Simulation summary

| Compound | System | Theory | Remark | Energy relative to the wurtzite phase [meV per formula unit] |
|---|---|---|---|---|
| zinc blende AlN with Er on 8.33% of the cation sites | stress-free, one quasi-random Al44Er4N48 cell | HSE06 on r²SCAN+rVV10 geometries | not checked against measurements | 64.3 |
| rock-salt AlN co-doped with 25 at.% Mg and 25 at.% Hf (cation basis) | stress-free, one quasi-random Al24Mg12Hf12N48 cell | LDA | the same calculation in r2SCAN+rVV10 missed its lab check | -62.8 |
| GaN, layered hexagonal, buckling suppressed by constraint, B dopant on 4.17% of cation sites | stress-free, one quasi-random Ga46B2N48 cell | r²SCAN | not checked against measurements | 472.0 |
| AlN, layered hexagonal, buckling suppressed by constraint, Ga dopant on 8.33% of cation sites | stress-free, one quasi-random Al44Ga4N48 cell | r²SCAN | not checked against measurements | 264.3 |
| In-doped zinc-blende AlN (16.7% of cations replaced) | stress-free, one quasi-random Al40In8N48 cell | HSE06 on r²SCAN+rVV10 geometries | not checked against measurements | 56.1 |
| zinc blende AlN co-doped with 25% Zn and 25% Ti on the cation sites | stress-free, one quasi-random Al24Zn12Ti12N48 cell | PBEsol | not checked against measurements | 34.5 |
| zinc blende Ga0.75Sc0.25N with Lu on 2.08% of the cation sites | stress-free, one quasi-random Ga35Sc12LuN48 cell | PBEsol | not checked against measurements | 51.7 |
| Al$_{0.67}$Sc$_{0.33}$N, layered hexagonal, buckling suppressed by constraint, Ga dopant on 25% of cation sites | stress-free, one quasi-random Al20Sc16Ga12N48 cell | LDA | not checked against measurements | 99.5 |
| rock-salt GaN with 6.25% of the cations replaced by Zn and 2.08% of the N atoms removed for charge neutrality | stress-free, one quasi-random Ga45Zn3N47 cell | r²SCAN | the same calculation in r2SCAN+rVV10 missed its lab check | 854.8 |
| layered hexagonal (held flat) Al0.75Sc0.25N with Ga on 16.7% of the cation sites | stress-free, one quasi-random Al28Sc12Ga8N48 cell | HSE06 on r²SCAN+rVV10 geometries | not checked against measurements | 166.0 |
| rock salt GaN with Sc on 58.3% of the cation sites | stress-free, one quasi-random Sc28Ga20N48 cell | LDA | the same calculation in r2SCAN+rVV10 missed its lab check | -0.5 |
| rock-salt AlN doped with 41.7 at.% Y (cation basis) | stress-free, one quasi-random Al28Y20N48 cell | r²SCAN+rVV10 | this method missed its lab check | 221.1 |